Computed values

ZrTi₄Nb₃N₈ (R3m, no. 160) | PET-OMAD-S (machine-learned potential) | incompressibility: 267 GPa
Sc₂Hf₃C₄N (R3m, no. 160) | MACE-MPA-0 (machine-learned potential) | incompressibility: 216 GPa